Compound, Case, Method, Remark, Result
"CdTe:Cu (F-43m, N_Cu = 4.5×10²⁰ cm⁻³, 3.12% of Cd sites)", "non-SOC calculation, ordered array of charge-neutral dopants, undoped r2SCAN+rVV10 cell parameters", TASK on r2SCAN geometries, not checked against measurements, spectral weight kept by the unfolded band (at the Fermi surface) 65 %; share of the band on Cu (at the Fermi surface) 22 %; share of the band on the replaced atom before doping (at the Fermi surface) 0.5 %
InAs (F-43m) with Sn on 3.12% of the As sites (5.6×10²⁰ cm⁻³), "periodic array of neutral dopants, at the undoped r2SCAN+rVV10 lattice, no spin-orbit coupling", LAK on r2SCAN geometries, not checked against measurements, spectral weight kept by the unfolded band (at the Fermi surface) 59 %; share of the band on Sn (at the Fermi surface) 18 %; share of the band on the replaced atom before doping (at the Fermi surface) 2.3 %